BaAg2RuBr8 in P-1; r2SCAN+rVV10; E_exfol: 16.8 meV/Å²; energy per atom required to isolate a layer from the bulk: 83 meV per atom; monolayer ionization energy: 6.64 eV; monolayer electron affinity: 6.29 eV
FeOBr in Pmmn; r2SCAN+U+rVV10; total magnetic moment per atom: 0.0 μ_B/atom
CuMg2InS4 in I-42m, Mg on In's site; HSE (remark: further charges may be stable); (-/0) CTL above the VBM: 0.48 eV; (-/0) CTL below the CBM: 1.92 eV
tetragonal Cu2GeMgSe4(101) surface in I-42m, outermost layer Se, subsurface Ge, from the bulk band edges; HSE; electron affinity: 4.7 eV
rhombohedral InSe3Y in R3m; r2SCAN+rVV10; E_exfol: 24.4 meV/Å²; energy per atom required to isolate a layer from the bulk: 72 meV per atom; vacuum level shift ΔE_vac across the layer: 2.00 eV; out-of-plane distance between a layer's outermost nuclei: 6.76 Å; relaxation strain of the exfoliated layer: 0.0 %
tetragonal Ag3Ga2InSe6(103) surface in I-4, outermost layer 3 Ag, subsurface Se, from the bulk band edges; r2SCAN+rVV10; ionization potential (IP): 5.5 eV
ZnO2 in Pa-3, (210) surface, ending in half a plane of O over half a plane of Zn, half a plane of O, half a plane of O, half a plane of Zn, half a plane of O and O, from the bulk band edges; r²SCAN; electron affinity: 2.7 eV
hexagonal CaMg6Sc(10-10) surface in P-6m2, outermost layer Sc, subsurface Mg; r²SCAN; work function φ: 3.5 eV
hexagonal cesium manganese iodide(10-10) surface in P63/mmc, outermost layer CsI, subsurface 2 I; r2SCAN+U+rVV10; half the trace of the surface stress tensor (tensile positive): 0.0 N/m
orthorhombic ordered Bi2Se1.5S1.5 in Pmc21, Pb dopant on a Bi site (PbBi), crystallographic site 2a located at 0, 0.09, 0; HSE; (-/+) CTL above the VBM: 0.40 eV; (-/+) CTL below the CBM: 1.28 eV
InAl3N4 in Cm, (10-1) surface, ending in N over 2 Al, N and InAlN2, from the bulk band edges; r²SCAN; ionization potential (IP): 6.2 eV
Ba3ScTe5 in P63/mcm, (10-11) surface, ending in half a plane of BaTe over Te; r2SCAN+rVV10; surface formation energy: 0.6 J/m2
β-trilithium phosphate, missing O atom (VO), crystallographic site 2a located at 0, 0.82, 0.83; DD-RSH-CAM (remark: further charges may be stable); (+/2+) CTL above the VBM: 4.77 eV; (+/2+) CTL below the CBM: 6.17 eV; (0/+) CTL above the VBM: 4.84 eV; (0/+) CTL below the CBM: 6.10 eV
MgZn3Se4 in P-43m, Sm on Zn's site; HSE (remark: 4f levels left out); (0/+) CTL above the VBM: 2.61 eV; (0/+) CTL below the CBM: 0.03 eV
Sb3O4F in Cc; r2SCAN+rVV10; E_exfol: 26.3 meV/Å²; energy per atom required to isolate a layer from the bulk: 45 meV per atom; rigid-layer exfoliation energy: 41.1 meV/Å²; exfoliation energy from a more stable stacking: 34.0 meV/Å²
LuCuIn in P-62m, (11-21) surface, ending in 2 Cu over 2 Lu; r²SCAN; work function φ: 3.7 eV